Computed values

formula & system & method & remark & result \\
\hline
aqueous-phase rupture of the Si–N linkage in Si(CH3)(NH2)2-NHSiH3, a cluster mimicking SiCN, by a pair of HF molecules & 3 further explicit waters, etchant at 1 mol/L, its parts already together, associative path & r²SCAN-D4/SMD//B3LYP-D4 & this method missed its lab check; probably overstates the barrier, as another protonated group would leave first; ωB97M-V's Si-N barriers are far below those from measured etch rates & activation free energy at 25 °C (largest rise from the reactants or any earlier minimum) 40.7 kJ mol⁻¹; log10 of the Eyring rate constant per bond (s⁻¹) at 25 °C and 1 M preassociated etchant 5.7 \\
neutral Ge–Si bond hydrolysis in GeH2(SiH3)–SiH3 (SiGe cluster model) in water & 4 further explicit waters, in pure water, an alternative to the lowest path found, direct path with no adduct & PBE0-D3(BJ)/SMD//B3LYP-D4 & this method missed its lab check; rough, as a constrained structure stands in for a saddle; ωB97M-V's barriers for Ge and SiGe are far above those from measured etch rates & activation free energy at 25 °C (largest rise from the reactants or any earlier minimum) 198.5 kJ mol⁻¹ \\
neutral Si–O bond hydrolysis in Si(OSiH3)F2–OSiH3 (SiO2 cluster model) in water & 6 further explicit waters, in pure water, associative path & LC-ωPBE-D3(BJ)/SMD//B3LYP-D4 & this method missed its lab check & activation free energy at 25 °C (largest rise from the reactants or any earlier minimum) 45.3 kJ mol⁻¹; log10 of the Eyring rate constant per bond (s⁻¹) in pure water at 25 °C 4.9 \\
the aqueous cleavage of the Si-O bond of SiF3-OSi(OH)3 (a cluster model of SiO2) by HF2⁻ & 6 further explicit waters, etchant at 1 mol/L, an alternative to the lowest path found, associative path & PBE0-D3(BJ)/SMD//B3LYP-D4 & this method missed its lab check; rough, as a constrained structure stands in for a saddle & activation free energy at 25 °C (largest rise from the reactants or any earlier minimum) 36.0 kJ mol⁻¹ \\
the aqueous cleavage of the Ti-N bond of Ti(NH2)3-NHTi(NH2)3 (a cluster model of a nitrogen-rich nitride of Ti) by HO2⁻ (keeping its O-O bond) & 3 further explicit waters, etchant at 1 mol/L, a path on which the metal first binds the new group & LC-ωPBE-D3(BJ)/SMD//B3LYP-D4 & this method missed its lab check; the metal has fewer neighbors than in many solids, so may react far more easily than its film; the metal may hold too few waters; ωB97M-V's barriers on metals are below measured ones; forms with a further bridge, which can be much lower, were left out & activation free energy at 25 °C (largest rise from the reactants or any earlier minimum) 45.8 kJ mol⁻¹; log10 of the reaction rate per bond in 1/s from the Eyring equation at 25 °C with 1 M etchant 4.8 \\
F⁻-induced cleavage of the Ge–O bond in a Ge(OH)3-OSiH3 cluster representing the oxide of SiGe in water & 1 further explicit water, etchant at 1 mol/L, associative path & r²SCAN-D4/SMD//B3LYP-D4 & this method missed its lab check; with so few waters the barrier may be far off & activation free energy at 25 °C (largest rise from the reactants or any earlier minimum) 53.1 kJ mol⁻¹; log10 of the reaction rate per bond in 1/s from the Eyring equation at 25 °C with 1 M etchant 3.5 \\
the aqueous cleavage of the Si-F bond of Si(OH)3-F by OH⁻ & 2 further explicit waters, etchant at 1 mol/L, associative path & ωB97M-V/SMD//B3LYP-D4 & this method missed its lab check & activation free energy at 25 °C (largest rise from the reactants or any earlier minimum) 50.0 kJ mol⁻¹; log10 of the reaction rate per bond in 1/s from the Eyring equation at 25 °C with 1 M etchant 4.0; Eyring log(k2/M⁻¹ s⁻¹) per bond at 25 °C and infinite dilution 10.0 \\
the aqueous cleavage of the Al-N bond of Al(OH)2(H2O)-NHAl(OH)2(H2O) (a cluster model of AlN) by HBr & 3 further explicit waters, etchant at 1 mol/L, its parts already together, a path on which the metal first binds the new group & ωB97M-V/SMD//B3LYP-D4 & this method missed its lab check; the metal has fewer neighbors than in many solids, so may react far more easily than its film; the metal may hold too few waters; ωB97M-V's barriers on metals are below measured ones; forms with a further bridge, which can be much lower, were left out & activation free energy at 25 °C (largest rise from the reactants or any earlier minimum) 78.0 kJ mol⁻¹; log10 of the Eyring rate constant per bond (s⁻¹) at 25 °C and 1 M preassociated etchant -0.9 \\
Si-Br hydrolysis of Si(SiH3)3-Br by H2O (halogen-etched Si cluster model, aqueous) & 4 further explicit waters, in pure water, associative path & ωB97M-V/C-PCM//B3LYP-D4 & this method missed its lab check; rough, as its top isn't a saddle & activation free energy at 25 °C (largest rise from the reactants or any earlier minimum) 43.1 kJ mol⁻¹; log10 of the Eyring rate constant per bond (s⁻¹) in pure water at 25 °C 5.2 \\
breaking of the Si-O bond in a cluster model of SiO2, SiF3-OSi(OH)3, on reaction with HF in the aqueous phase & 2 further explicit waters, etchant at 1 mol/L, associative path & PBE0-D3(BJ)/SMD//B3LYP-D4 & this method missed its lab check & activation free energy at 25 °C (largest rise from the reactants or any earlier minimum) 46.9 kJ mol⁻¹; log10 of the reaction rate per bond in 1/s from the Eyring equation at 25 °C with 1 M etchant 4.6 \\
Si–N bond cleavage in the silicon nitride cluster model Si(NH2)2(OH)-NH2 by F⁻ with NH4⁺ in aqueous solution & 3 further explicit waters, etchant at 1 mol/L, its parts already together, associative path & r²SCAN-D4/SMD//B3LYP-D4 & this method missed its lab check; ωB97M-V's Si-N barriers are far below those from measured etch rates & activation free energy at 25 °C (largest rise from the reactants or any earlier minimum) 29.0 kJ mol⁻¹; log10 of the Eyring rate constant per bond (s⁻¹) at 25 °C and 1 M preassociated etchant 7.7 \\
Ge-H bond oxidation by H2O2 with HF in aqueous solution, Ge(SiH3)3-H cluster model of SiGe & 3 further explicit waters, etchant at 1 mol/L, its parts already together, one-step oxidation & LC-ωPBE-D3(BJ)/SMD//B3LYP-D4 & this method missed its lab check; B3LYP-D4 and ωB97M-V disagree, so the saddle may be misplaced; ωB97M-V's barriers for Ge and SiGe are far above those from measured etch rates & activation free energy at 25 °C (largest rise from the reactants or any earlier minimum) 165.0 kJ mol⁻¹; log10 of the Eyring rate constant per bond (s⁻¹) at 25 °C and 1 M preassociated etchant -16.1 \\
aqueous-phase scission of the molybdenum–oxygen bond in MoO2(OH)-OMoO2OH (a molecular model for MoO3) by the HF2⁻ ion & 2 further explicit waters, etchant at 1 mol/L, a path on which the metal first binds the new group & r²SCAN-D4/SMD//B3LYP-D4 & this method missed its lab check; the metal has fewer neighbors than in many solids, so may react far more easily than its film; the metal may hold too few waters; ωB97M-V's barriers on metals are below measured ones; forms with a further bridge, which can be much lower, were left out & activation free energy at 25 °C (largest rise from the reactants or any earlier minimum) 28.4 kJ mol⁻¹; log10 of the reaction rate per bond in 1/s from the Eyring equation at 25 °C with 1 M etchant 7.8 \\
Si-H scission by F⁻ (aq., SiH(SiH3)2-H cluster for Si) & 6 further explicit waters, etchant at 1 mol/L, associative path & ωB97M-V/C-PCM//B3LYP-D4 & this method missed its lab check & activation free energy at 25 °C (largest rise from the reactants or any earlier minimum) 108.5 kJ mol⁻¹; log10 of the reaction rate per bond in 1/s from the Eyring equation at 25 °C with 1 M etchant -6.2 \\
H3PO4-promoted aqueous hydrolysis of the Si-Si bond of SiH(SiH3)F-SiH3 (Si cluster model) & 3 further explicit waters, etchant at 1 mol/L, associative path & ωB97M-V/SMD//B3LYP-D4 & this method missed its lab check & activation free energy at 25 °C (largest rise from the reactants or any earlier minimum) 104.2 kJ mol⁻¹; log10 of the reaction rate per bond in 1/s from the Eyring equation at 25 °C with 1 M etchant -5.5; Eyring log(k2/M⁻¹ s⁻¹) per bond at 25 °C and infinite dilution -5.5 \\
the aqueous cleavage of the Ge-O bond of Ge(OH)3-OGe(OH)3 (a cluster model of GeO2) by acid hydrolysis with H3O⁺ & 4 further explicit waters, etchant at 1 mol/L, associative path & ωB97M-V/C-PCM//B3LYP-D4 & this method missed its lab check; probably too high, as the hydronium must stay beside the bond & activation free energy at 25 °C (largest rise from the reactants or any earlier minimum) 55.2 kJ mol⁻¹; log10 of the reaction rate per bond in 1/s from the Eyring equation at 25 °C with 1 M etchant 3.1 \\
B-O bond-breaking reaction of water with the borosilicate glass model B(OH)2-OSi(OH)3 in aqueous solution & 2 further explicit waters, in pure water, an alternative to the lowest path found, associative path & PBE0-D3(BJ)/SMD//B3LYP-D4 & this method missed its lab check & activation free energy at 25 °C (largest rise from the reactants or any earlier minimum) 66.8 kJ mol⁻¹ \\
reaction in water in which HF and H3O⁺ jointly split the Ge–N bond of a GeF3-NHGe(OH)3 cluster mimicking an oxidized germanium nitride surface & 3 further explicit waters, etchant at 1 mol/L, its parts already together, associative path & ωB97M-V/SMD//B3LYP-D4 & this method missed its lab check; rough, as its top isn't a saddle & activation free energy at 25 °C (largest rise from the reactants or any earlier minimum) 50.9 kJ mol⁻¹; log10 of the Eyring rate constant per bond (s⁻¹) at 25 °C and 1 M preassociated etchant 3.9 \\
the aqueous cleavage of the Si-Si bond of SiF3-Si(OH)3 (a cluster model of silicon) by OH⁻ & 3 further explicit waters, etchant at 1 mol/L, an alternative to the lowest path found, associative path & r²SCAN-D4/SMD//B3LYP-D4 & this method missed its lab check; the vibrations don't confirm a saddle & activation free energy at 25 °C (largest rise from the reactants or any earlier minimum) 102.3 kJ mol⁻¹ \\
the aqueous cleavage of the Si-Sb bond of SiH2(OH)-SbH2 (a cluster model of antimony-doped silicon) by F⁻ with NH4⁺ & 3 further explicit waters, etchant at 1 mol/L, its parts already together, associative path & PBE0-D3(BJ)/SMD//B3LYP-D4 & this method missed its lab check; the vibrations don't confirm a saddle & activation free energy at 25 °C (largest rise from the reactants or any earlier minimum) 41.6 kJ mol⁻¹; log10 of the Eyring rate constant per bond (s⁻¹) at 25 °C and 1 M preassociated etchant 5.5 \\
the aqueous cleavage of the Si-H bond of Si(OH)-H on an edge of a ten-atom cage cut from silicon and capped with H, as on a (100) face (a cluster model of silicon) by acid hydrolysis with H3O⁺ & 3 further explicit waters, etchant at 1 mol/L, direct path with no adduct & r²SCAN-D4/SMD//B3LYP-D4 & this method missed its lab check; probably too high, as the hydronium must stay beside the bond & activation free energy at 25 °C (largest rise from the reactants or any earlier minimum) 106.9 kJ mol⁻¹; log10 of the reaction rate per bond in 1/s from the Eyring equation at 25 °C with 1 M etchant -5.9 \\
aqueous oxidation of the Si-H bond of SiH2(SiH3)-H (a cluster model of silicon) by H2O2 with NH3 & 3 further explicit waters, etchant at 1 mol/L, its parts already together, multistep oxidation & ωB97M-V/SMD//B3LYP-D4 & this method missed its lab check & activation free energy at 25 °C (largest rise from the reactants or any earlier minimum) 112.7 kJ mol⁻¹; log10 of the Eyring rate constant per bond (s⁻¹) at 25 °C and 1 M preassociated etchant -7.0 \\
the aqueous cleavage of the Si-Si bond of SiH2(SiH3)-SiH3 (a cluster model of silicon) by OH⁻ & 4 further explicit waters, etchant at 1 mol/L, associative path & ωB97M-V/SMD//B3LYP-D4 & this method missed its lab check & activation free energy at 25 °C (largest rise from the reactants or any earlier minimum) 48.1 kJ mol⁻¹; log10 of the reaction rate per bond in 1/s from the Eyring equation at 25 °C with 1 M etchant 4.4; Eyring log(k2/M⁻¹ s⁻¹) per bond at 25 °C and infinite dilution 4.4 \\
reaction in water of the H2PO4⁻ anion with the silicon nitride model compound Si(NHSiH3)(OH)2-NHSiH3 to break the Si–N bond & 3 further explicit waters, etchant at 1 mol/L, associative path & ωB97M-V/SMD//B3LYP-D4 & this method missed its lab check; ωB97M-V's Si-N barriers are far below those from measured etch rates & activation free energy at 25 °C (largest rise from the reactants or any earlier minimum) 55.9 kJ mol⁻¹; log10 of the reaction rate per bond in 1/s from the Eyring equation at 25 °C with 1 M etchant 3.0; Eyring log(k2/M⁻¹ s⁻¹) per bond at 25 °C and infinite dilution 3.0 \\
Al(OH)2(H2O)-PH2 + H2O2 reaction in water (Al–P bond oxidation, cluster model of AlP) & 3 further explicit waters, etchant at 1 mol/L, an alternative to the lowest path found, multistep oxidation & LC-ωPBE-D3(BJ)/SMD//B3LYP-D4 & this method missed its lab check; the metal has fewer neighbors than in many solids, so may react far more easily than its film; the metal may hold too few waters; ωB97M-V's barriers on metals are below measured ones & activation free energy at 25 °C (largest rise from the reactants or any earlier minimum) 95.8 kJ mol⁻¹ \\
breaking of the Ga-As bond in a cluster model of GaAs, Ga(OH)2(H2O)-AsH2, on reaction with HF in the aqueous phase & 4 further explicit waters, etchant at 1 mol/L, a path on which the metal first binds the new group & PBE0-D3(BJ)/SMD//B3LYP-D4 & this method missed its lab check; the metal has fewer neighbors than in many solids, so may react far more easily than its film; the metal may hold too few waters; ωB97M-V's barriers on metals are below measured ones & activation free energy at 25 °C (largest rise from the reactants or any earlier minimum) 70.6 kJ mol⁻¹; log10 of the reaction rate per bond in 1/s from the Eyring equation at 25 °C with 1 M etchant 0.4 \\
Si–Si scission by aqueous N(CH3)4⁺/OH⁻ in SiF3-SiH3 (Si cluster model) & 3 further explicit waters, etchant at 1 mol/L, its parts already together, an alternative to the lowest path found, associative path & ωB97M-V/C-PCM//B3LYP-D4 & this method missed its lab check; rough, as a constrained structure stands in for a saddle & activation free energy at 25 °C (largest rise from the reactants or any earlier minimum) 76.7 kJ mol⁻¹ \\
Si(GeH3)(SiH3)(OH)-GeH3 + H2O2 reaction in water (Si–Ge bond oxidation, cluster model of SiGe) & 3 further explicit waters, etchant at 1 mol/L, multistep oxidation & PBE0-D3(BJ)/SMD//B3LYP-D4 & this method missed its lab check; ωB97M-V's barriers for Ge and SiGe are far above those from measured etch rates & activation free energy at 25 °C (largest rise from the reactants or any earlier minimum) 83.5 kJ mol⁻¹; log10 of the reaction rate per bond in 1/s from the Eyring equation at 25 °C with 1 M etchant -1.8 \\
H3O⁺-assisted aqueous reaction of HF with the low-k SiOCH model cluster Si(CH3)F2-OSiH3 that breaks the Si–O bond & 3 further explicit waters, etchant at 1 mol/L, its parts already together, an alternative to the lowest path found, associative path & r²SCAN-D4/SMD//B3LYP-D4 & this method missed its lab check & activation free energy at 25 °C (largest rise from the reactants or any earlier minimum) 65.2 kJ mol⁻¹ \\
H3O⁺-assisted cleavage of the Si–O bond by HF in water for the SiH(GeH3)2-OH cluster model of SiGe & 3 further explicit waters, etchant at 1 mol/L, its parts already together, associative path & ωB97M-V/SMD//B3LYP-D4 & this method missed its lab check & activation free energy at 25 °C (largest rise from the reactants or any earlier minimum) 43.8 kJ mol⁻¹; log10 of the Eyring rate constant per bond (s⁻¹) at 25 °C and 1 M preassociated etchant 5.1 \\
aqueous-phase scission of the silicon–oxygen bond in Si(OH)2F-OSiH3 (a molecular model for SiO2) by the HF2⁻ ion & 1 further explicit water, etchant at 1 mol/L, associative path & ωB97M-V/SMD//B3LYP-D4 & this method missed its lab check; with so few waters the barrier may be far off & activation free energy at 25 °C (largest rise from the reactants or any earlier minimum) 31.7 kJ mol⁻¹; log10 of the reaction rate per bond in 1/s from the Eyring equation at 25 °C with 1 M etchant 7.2; Eyring log(k2/M⁻¹ s⁻¹) per bond at 25 °C and infinite dilution 7.2 \\
the aqueous oxidation of the Si-As bond of SiH2(OH)-AsH2 (a cluster model of arsenic-doped silicon) by H2O2 with HCl & 3 further explicit waters, etchant at 1 mol/L, its parts already together, an alternative to the lowest path found, multistep oxidation & ωB97M-V/C-PCM//B3LYP-D4 & this method missed its lab check & activation free energy at 25 °C (largest rise from the reactants or any earlier minimum) 87.4 kJ mol⁻¹ \\